Simulation summary

- amorphous Ga-Zn mixed oxide with a molar Ga-to-Zn ratio of 1:1, Ga atom (neighbours O at 1.83, 1.84 and 1.85 Å; H at 1.66 Å; nearest metal Ga at 3.05 Å; 1.66 Å from the defect) at an O vacancy holding one H (charge 0; as H on metal; the missing O was bonded to 3 Ga; nearest metals Ga at 1.6 Å, Ga at 2.0 Å, Ga at 2.1 Å, Zn at 3.2 Å and Zn at 3.3 Å): LAK on r2SCAN geometries (remark: a learned potential made the glass; it may ionize in a larger cell; this form is never the stable one in HSE06) net s spin on the atom (in its PAW sphere) 0.033 electrons, net p spin on the atom (in its PAW sphere) 0.050 electrons, net d spin on the atom (in its PAW sphere) 0.010 electrons